formula	space group	system	functional	remark	formation energy per atom [eV atom⁻¹]
CeAu4ZnGa	I-4m2	-	r2SCAN	doubtful: the cells may be in different spin or electronic states, so their differences needn't come from the stated change	-0.50
Ta2NbMoSe8	P-6m2	-	r2SCAN	doubtful: it includes the strain energy of another functional's geometry	-0.88
ZrVMoGe2	Pmc21	-	PBEsol	-	-0.42
In5P4As	I-4	-	PBEsol	-	-0.22
Nb3Ru	Immm	-	optPBE-vdW	doubtful: it includes the strain energy of another functional's geometry	-0.20
La2Pt3HfGe4	P-4m2	-	PET-MAD-S 1.6 (machine-learned potential)	-	-1.01
MgCuAs	P3m1	-	r2SCAN+D3(BJ)-ATM	-	-0.40
Cs2TlSb	Imm2	-	r2SCAN	-	-0.48
In2Ga4Te3S3	Cm	ultrathin sheet, 1-layer-thick film	MACE-MPA-0+D3(BJ) (machine-learned potential)	-	-0.36
Sr2SnO4	P4_2/ncm	-	LDA	doubtful: it includes the strain energy of another functional's geometry	-2.75
Ag2GeS2Se	Cmc2_1	-	r2SCAN+SOC	doubtful: it includes the strain energy of another functional's geometry	-0.29
Sr2PtZn	Amm2	-	HSE06	doubtful: it includes the strain energy of another functional's geometry	-0.60
Ca2LaInSe3S	Pm	-	HSE06	-	-1.81
Co4PdNi	Amm2	-	PBEsol	-	0.04
SrMgGaGe2	I-4m2	-	r2SCAN-L	doubtful: it includes the strain energy of another functional's geometry	-0.41
CrSeBr	Pmmn	ultrathin sheet, 1-layer-thick film	rVV10	-	-0.66